Calculated properties

[DFT (PBE)] cubic TlSb in Fm-3m: formation energy per atom = 0.20 eV per atom
[DFT (PBEsol)] monoclinic Cu3Cs2Se3 in Cm: formation energy per atom = -0.55 eV per atom
[r2SCAN meta-GGA] tetragonal BiKF6 in P42/mcm: formation energy per atom = -2.38 eV per atom
[r²SCAN+rVV10] cubic Pt3La in Pm-3m: formation energy per atom = -0.87 eV per atom